Task: estimate the PBEsol on HSE06 geometries result for the C_N–Va_N center in sinoite (disilicon dinitride oxide) (charge -1, spin 1/2, about C1 symmetry, nucleus: C with 3 Si at 1.76 Å, part of the defect, 3.06 Å from the atom with the most spin).
Answer: isotropic ¹³C hyperfine coupling constant -3.05 MHz, dipolar part of the ¹³C hyperfine interaction, (A∥ − A_iso)/2 -0.52 MHz and integrated spin magnetization in the atom's Voronoi volume -0.004 electrons

Task: estimate the PBEsol on HSE06 geometries result for the F_C defect in carbon in #227 (charge -1, spin 1, about C3v symmetry, nucleus: C with 4 C at 1.54 to 1.56 Å, 2.56 Å from the atom with the most spin, mean of 6 alike).
Answer: isotropic ¹³C hyperfine coupling constant 4.71 MHz, dipolar part of the ¹³C hyperfine interaction, (A∥ − A_iso)/2 0.61 MHz and integrated spin magnetization in the atom's Voronoi volume 0.007 electrons

Task: estimate the r2SCAN on HSE06 geometries result for the W_Si defect in 4H-silicon carbide in #186 (4H polytype, charge -1, spin 3/2, on the hexagonal site of Si, about C3v symmetry, nucleus: C with 3 Si at 1.85 to 1.86 Å and 1 W at 2.03 Å, 2.03 Å from the atom with the most spin, mean of 3 alike) (remark: in a test radical the isotropic part was over 25% off the all-electron value).
Answer: isotropic ¹³C hyperfine coupling constant -7.68 MHz and dipolar part of the ¹³C hyperfine interaction, (A∥ − A_iso)/2 0.66 MHz

Task: estimate the HSE06 result for the C_Al–H_i center in corundum (aluminum oxide) (charge -1, spin 1/2, about C1 symmetry, nucleus: C with 1 H at 1.05 Å and 2 O at 1.40 to 1.42 Å, part of the defect and with the most spin) (remark: this charge is never the stable one).
Answer: isotropic ¹³C hyperfine coupling constant 446 MHz, dipolar part of the ¹³C hyperfine interaction, (A∥ − A_iso)/2 78.1 MHz, integrated spin magnetization in the atom's Voronoi volume 0.703 electrons, s-projected spin magnetization within the atom's PAW sphere 0.072 electrons and spin-up minus spin-down p occupation in the atom's PAW sphere 0.405 electrons

Q: What does PBEsol on HSE06 geometries give for C on N's site next to a vacancy of N in wurtzite AlN in P63mc (charge +1, spin 1/2, about Cs symmetry, nucleus: C with 4 Al at 1.85 to 1.99 Å, part of the defect, 4.44 Å from the atom with the most spin)?
A: The isotropic ¹³C hyperfine coupling constant is 15.9 MHz, the dipolar part of the ¹³C hyperfine interaction, (A∥ − A_iso)/2 is 11.7 MHz and the integrated spin magnetization in the atom's Voronoi volume is 0.123 electrons.

Q: What does PBEsol on HSE06 geometries give for the Sb_Si–C_i center in silicon (charge +2, spin 1/2, about Cs symmetry, nucleus: C with 3 Si at 1.77 to 1.85 Å, part of the defect and with the most spin) (remark: another electronic state than HSE06's)?
A: The isotropic ¹³C hyperfine coupling constant is 10.1 MHz, the dipolar part of the ¹³C hyperfine interaction, (A∥ − A_iso)/2 is 11.7 MHz and the integrated spin magnetization in the atom's Voronoi volume is 0.134 electrons.

Task: estimate the PBEsol on HSE06 geometries result for the C_O defect in β-gallium(III) oxide (charge +3, spin 1/2, on the O site with 3 Ga at a mean 1.91 Å, about C1 symmetry, nucleus: C with 2 O at 1.37 to 1.40 Å and 1 Ga at 2.01 Å, part of the defect and with the most spin) (remark: this charge is never the stable one).
Answer: isotropic ¹³C hyperfine coupling constant 84.6 MHz, dipolar part of the ¹³C hyperfine interaction, (A∥ − A_iso)/2 60.6 MHz and integrated spin magnetization in the atom's Voronoi volume 0.572 electrons